Simulation summary

1. IrFeZr2 (space group P4/mmm), spins up-up-down: DFT (PBEsol) magnetic moment 0.10 μB per atom
2. InCd2SbO6 (space group R3): MACE-MPA-0 (machine-learned potential) (remark: without LO-TO splitting) highest zone-center phonon 661 cm⁻¹
3. Ga2CdS2Se2 (space group P1): PET-OMat-S (machine-learned potential) bulk modulus 34 GPa
4. NiK3O2 (space group P4_2/mnm), -3% biaxial strain in the (110) plane: PET-OMat-S (machine-learned potential) energy relative to the unstrained cell 8.569 meV/atom, mean in-plane stress, positive in tension -2.207 GPa
5. Bi2Zn2InTl (space group Cm): PET-OMAD-S (machine-learned potential) volume 25.3 Å³ per atom
6. Sc4SiSe2S (space group Cmmm): PET-MAD-S 1.6 (machine-learned potential) volume 19.9 Å³ per atom
7. BiGaPt2Zr2 (space group I-42d): r²SCAN+D3(BJ)-ATM lowest optical phonon at the zone centre (negative if imaginary) 83.25 cm⁻¹
8. Ba2Ag4InSn3 (space group P-4m2): hybrid DFT (HSE06) density of states within about 0.2 eV of the Fermi level 0.411 states/eV per atom, shear modulus (Hill average) 21.90 GPa, Young's modulus (Hill average) 57.24 GPa, elastic constant C11 85.38 GPa, elastic constant C12 17.59 GPa, elastic constant C13 41.22 GPa
9. Al3Ga4As7 (space group P1): DFT (PBEsol) density 4.559 g/cm³, mean distance to the nearest neighbour 2.461 Å, lattice constant a 5.688 Å, lattice constant b 6.967 Å, lattice constant c 8.993 Å
10. Ru3CrLa2P4 (space group P-4m2): LAK (remark: doubtful) magnetic moment 0.32 μB per atom
11. ZnBH5 (space group C2/c): SevenNet-l3i5 (machine-learned potential) (remark: doubtful: it relaxed to a cell whose proportions differ from the given one's by over 8%) formation energy 0.05 eV per atom
12. SrInAlF6 (space group P312): rMS-RPBEl (remark: doubtful) hole mass (harmonic mean over directions) 1.872 m_e
13. ScNaCs2Cl6 double perovskite, -1% biaxial strain in the (001) plane: DFT (PBEsol) energy relative to the unstrained cell 0.910 meV/atom, mean in-plane stress, positive in tension -0.530 GPa
14. Fe3Se (space group Cmcm): PBEsol+SOC density of states within about 0.2 eV of the Fermi level 0.835 states/eV per atom, largest spin moment on one atom 2.793 μB, largest orbital moment on one atom, in size 0.076 μB
15. C11b AlCr2 (space group I4/mmm): hybrid DFT (HSE06) density of states within about 0.2 eV of the Fermi level 0.456 states/eV per atom, mean Fermi velocity 5.013 10⁵ m/s
16. RuLa2SrO6 (space group R-3): SevenNet-l3i5 (machine-learned potential) bulk modulus 81 GPa
17. InRu4Nb3 (space group R-3m), -0.75% biaxial strain in the (0001) plane: r²SCAN+D3(BJ)-ATM density of states within about 0.2 eV of the Fermi level 0.967 states/eV per atom, energy relative to the unstrained cell 1.978 meV/atom, mean in-plane stress, positive in tension -2.793 GPa
18. ordered W0.75Mo0.25N (space group Fmm2): DFT (r2SCAN) density of states within about 0.4 eV of the Fermi level 0.506 states/eV per atom
19. FeLaSe3 (space group Pnma), spins alternating (001) planes: DFT (r2SCAN) calculated band gap 0.00 eV
20. Ir4Rh4Zn4Al3In (space group P-42m): hybrid DFT (HSE06) volume 13.8 Å³ per atom
21. Hg2Ge2PAs3 (space group C2), -1% biaxial strain in the (001) plane: DFT (r2SCAN) volume 24.3 Å³ per atom
22. Mg4SSe3 (space group Pmm2): r²SCAN+rVV10 (remark: doubtful) hole mass (harmonic mean over directions) 0.921 m_e
23. CdGa2SiAs4 (space group I-42m): DFT (PBEsol) electron effective mass 0.03 electron masses
24. In4NAs3 (space group P3m1), on the lattice of In4NP3: r²SCAN+SOC density of states within about 0.2 eV of the Fermi level 0.060 states/eV per atom